DFT results

At the PBEsol level, Ba2NbZrO6 (space group P4/mmm) (-1.5% biaxial strain in the (100) plane) shows a cell length c of 8.161 Å, a mass density of 6.645 g cm⁻³, an average nearest-neighbor distance of 2.200 Å, a shortest center-to-vertex distance in the Zr coordination polyhedron of 2.036 Å, a distance from Zr to its farthest first-shell neighbor of 2.087 Å and a strain perpendicular to the (100) plane of 0.914 %.
At the PBEsol level, tetragonal ordered CdSe₀.₂Te₀.₈ (space group I4/mmm) (uniaxially strained by -2% along [110]) shows an electronic density of states near the Fermi level (within about 0.2 eV) of 0.410 states/eV per atom, an E(ε) − E(0) of 3.294 meV/atom and a σ_uniaxial (tensile > 0) of -2.082 GPa.
According to MACE-MPA-0 (machine-learned potential), HfTiNbN3 (space group Cmcm) has a frequency of the highest optical mode at Γ in the computed cell of 511.7 cm^-1 and a ΔE vs. I4mm order of 6.916 meV/atom.
According to optB88-vdW, trigonal hafnium ditelluride (HfTe₂) (space group P-3m1) has a lowest Γ-point phonon frequency excluding acoustic modes (imaginary reported as negative) of 77.87 cm^-1.